First-principles data

When an O atom (bonded to 3 In at 2.12 to 2.19 Å) in low-density a-InGaZnO4 model with ρ = 4.75 g·cm⁻³ (defect-free, quenched sample 1) is calculated with DFT (r2SCAN) (remark: such values missed their lab check; a learned potential made the glass), the ¹⁷O NMR quadrupolar coupling parameter C_Q is 5.14 MHz and the asymmetry parameter η of the electric field gradient tensor is 0.68.